Compound & Space group & Case & Theory & Result \\
\hline
Mo2Zr2C3 & R3m & (11-20) surface plane, 6.3 Å thin film & r²SCAN & surface energy per unit area 2.55 J/m2 \\
Ga2In3As4Sb & Cm & - & HISS & theoretical bandgap energy 0.81 eV \\
YNiZn3 & P21/m & (010) surface, 8.0 Å film & HSE12s & density of electronic states g(E) within roughly 0.2 eV on either side of the Fermi level 0.439 states/eV per atom \\
Al4GaInAs6 & Cm & v_{As}⁰ defect (site 2 of 6), 36-atom supercell, elemental reference states & SevenNet-l3i5 (machine-learned potential) & E_form 2.71 eV \\